formula	symmetry	system	theory	remark	volume [Å³ per atom]
PtI2Br	C2/c	-2% (001) biaxial strain	PBEsol	doubtful: it relaxed to a cell whose proportions differ from the given one's by over 8%	29.9
Ta2CoB2	Immm	-	PBEsol	-	10.8